Ca₃Ga₂As₄ (C2/c) / vdW-DF3-opt2 / formation energy per atom -0.88 eV per atom
LuNbO4 (P21/c) / r2SCAN+D3(BJ)-ATM / formation energy per atom -3.36 eV per atom
Ba₂Zn₂SiSn (P6̄m2) / LAK (remark: doubtful: it includes the strain energy of another functional's geometry) / formation energy per atom -0.45 eV per atom
LaIrGa3 (I4mm) / HSE06 hybrid DFT / formation energy per atom -0.76 eV per atom
ZrTiAg (P4/mmm) / optB86b-vdW / formation energy per atom -0.07 eV per atom
HfSnSe₄ (Cmmm) / r2SCAN meta-GGA / formation energy per atom -0.81 eV per atom
KCuI₂ (I4̄2d) / DFT (PBEsol) (remark: doubtful: it relaxed to a cell whose proportions differ from the given one's by over 8%) / formation energy per atom -0.90 eV per atom
Ti₂NbAl₃ (Cmmm) / HSE06 hybrid DFT / formation energy per atom -0.45 eV per atom